Q: What does HSE06 on r2SCAN geometries give for an In atom (neighbours O at 2.01, 2.11, 2.20, 2.22 and 2.30 Å; nearest metal Ga at 3.13 Å; 4.67 Å from the defect) at an O vacancy (charge +1; the missing O was bonded to 1 In, 1 Ga and 1 Zn; nearest metals Ga at 1.9 Å, Zn at 2.3 Å, In at 2.5 Å, Zn at 3.2 Å and In at 3.4 Å) in amorphous InGaZnO4 (remark: not checked against measurements; a learned potential made the glass; it may ionize in a larger cell; this method's Ga and In couplings were 30 to 70% too small in two measured radicals; the isotropic part lacks core polarization; this form is never the stable one in HSE06)?
A: The isotropic hyperfine interaction with the indium-115 nucleus is 164 MHz, the principal hyperfine parameter Aii of ¹¹⁵In (smallest in magnitude) is 160 MHz, the ¹¹⁵In hyperfine interaction along the principal axis of second-strongest coupling is 160 MHz and the ¹¹⁵In hyperfine coupling tensor principal component (largest in magnitude) is 172 MHz.